Ti2MoWGe4Si4 in C2, #5 by PET-MAD-S 1.6 (machine-learned potential) → energy of formation -0.28 eV per atom
intermetallic Cu7Au2Zn3 in P321, #150 by DFT (PBE) → energy of formation -0.05 eV per atom
TaSiC2 in R3m by r2SCAN meta-GGA → energy of formation -0.02 eV per atom
thallium gallium ditelluride in I4/mcm, #140 by DFT (PBEsol) → energy of formation -0.33 eV per atom
Ga3Al3P2As4 in P3m1, #156 by DFT (PBEsol) → energy of formation -0.39 eV per atom
InGaPSb in Cm by DFT (PBEsol) → energy of formation -0.13 eV per atom
In2GaAl3N6 (indium gallium aluminum nitride) in Cm, #8 by DFT (PBE) (remark: doubtful: it includes the strain energy of another functional's geometry) → energy of formation -0.66 eV per atom
SrCo2As2 in I4/mmm by DFT (PBE) → energy of formation -0.60 eV per atom
Ge2SnSiO8 in P1, #1 by RPBE (remark: doubtful: it includes the strain energy of another functional's geometry) → energy of formation -1.65 eV per atom
ordered Ge0.25Sn0.75O2 in P3, #143 by PBE+D3 (remark: doubtful: it includes the strain energy of another functional's geometry) → energy of formation -1.25 eV per atom
ordered InSe0.5S0.5 in P3m1, #156, isolated sheet, 1 monolayer by PET-OMAD-S+D3(BJ) (machine-learned potential) → energy of formation -0.40 eV per atom
sodium metaantimonite in C2/c, #15 by SCAN (remark: doubtful: it includes the strain energy of another functional's geometry) → energy of formation -1.66 eV per atom
InAs in Pa-3 by DFT (PBEsol) (remark: doubtful: it includes the strain energy of another functional's geometry) → energy of formation -0.11 eV per atom [experimental value: InAs (F-43m): formation enthalpy = -58.6 kJ/mol, or -0.304 eV/atom (298 K)]
intermetallic ZrVNi4 in C2/m, #12 by DFT-LDA (remark: doubtful: it includes the strain energy of another functional's geometry) → energy of formation -0.29 eV per atom
anatase HfO2 in I41/amd by SevenNet-0 (machine-learned potential) → energy of formation -3.59 eV per atom [experimental value: HfO2 (monoclinic, P21/c): formation enthalpy = -1144.7 kJ/mol, or -3.9547 eV/atom (298 K)]
ordered Sn0.125Si0.875C in F-43m, #216 by DFT-LDA → energy of formation -0.08 eV per atom
Ga4AlAs3PSb in Cm, #8 by DFT (PBEsol) → energy of formation -0.30 eV per atom
Sn5ZnO6 in Pm, sheet, 1 layer by SevenNet-l3i5+D3(BJ) (machine-learned potential) → energy of formation -1.21 eV per atom
intermetallic RhCoNiAl3 in Immm, #71 by DFT-LDA (remark: doubtful: it includes the strain energy of another functional's geometry) → energy of formation -0.79 eV per atom
intermetallic Sc3In in Pm-3m, #221 by DFT-LDA (remark: doubtful: it includes the strain energy of another functional's geometry) → energy of formation -0.36 eV per atom
Hf2Pt2Se3S5, isolated sheet by PW91 (remark: doubtful: it includes the strain energy of another functional's geometry) → energy of formation -0.93 eV per atom
Mo3SSe3Te2 in Cm, #8 by PBE+D3(BJ) → energy of formation -0.58 eV per atom
BaAl2Si2 in Pnma by DFT (PBE) → energy of formation -0.31 eV per atom
ScAlAs2 in R-3m by rSCAN (remark: doubtful: it includes the strain energy of another functional's geometry) → energy of formation -0.86 eV per atom